First-principles data

In4BP5 (space group I-4m2) was studied in MACE-MPA-0 (machine-learned potential) (remark: without LO-TO splitting), where its highest Γ-point phonon frequency equals 435 cm⁻¹.
Pt2Mg4YSr (space group Amm2, #38) was studied in r2SCAN, where its formation energy from the elements equals -0.68 eV/atom.
Within HSE06, Co5Zr (space group F-43m, #216) is found to have a V/N of 13.4 Å³ per atom.
Cs2RhF6 (space group P-3m1) was studied in PBEsol, where its K_0 equals 21 GPa.
AlCdAgTe3 (space group Cm, #8) ((001) biaxial strain, ε = +0.8%) was studied in HSE06, where its calculated minimum direct energy gap equals 1.276 eV, its ΔE vs. the undeformed cell equals 0.736 meV/atom and its half-trace of the in-plane stress tensor (compression negative) equals 0.458 GPa.
Within PBE0, RbHSe (space group P21/m) (remark: without LO-TO splitting) is found to have a highest Γ-point phonon frequency of 2387 cm⁻¹.
AuIrS4 (space group P2/m, #10) ((001) biaxial strain, ε = +1.5%) was studied in MACE-MPA-0 (machine-learned potential), where its ΔE vs. the undeformed cell equals 4.289 meV/atom and its half-trace of the in-plane stress tensor (compression negative) equals 2.315 GPa.
Mo4WC3 (space group I4/mcm, #140) was studied in r2SCAN, where its DOS within ~0.4 eV of E_F equals 0.530 states/eV per atom.